| Crystal | Space group | Case | Theory | Remark | Average electron effective mass [mₑ] |
|---|---|---|---|---|---|
| Mo2S3Te | Imm2 | +0.75% biaxial strain in the (010) plane | PBE+D3(BJ) | - | 0.61 |
| Al2BN3 | P6_3mc | at 4 GPa | r²SCAN | - | 0.49 |
| Pb6SeTe5 | C2/m | - | GGA-PBEsol | doubtful | 0.13 |
| CdZn5O6 | P3m1 | -0.5% biaxial strain in the (0001) plane | GGA-PBE | doubtful: the gap is so narrow that the bands may be inverted | 0.08 |
| Sr3Hf2SnO9 | P-3m1 | - | WC | - | 0.38 |
| ScInSi2O7 | C2 | +2% biaxial strain in the (010) plane | GGA-PBE | - | 0.52 |
| As3N5 | Imm2 | +2.4% biaxial strain in the (100) plane | r²SCAN+rVV10 | - | 0.26 |
| BN | P6_3/mmc | +1% biaxial strain in the (0001) plane | non-SCC DFTB+LJ (tight binding) | - | 0.63 |